Computed values

rock-salt LiI(100) on top of tetragonal TeO2(101) by r2SCAN+rVV10 with HSE06 band edges → valence offset (film less substrate) 1.78 eV, conduction offset (film less substrate) 2.62 eV